Computed values

NaLiVNbS$_6$ [R3] by MACE-MPA-0 (machine-learned potential) -> B$_0$ 24 GPa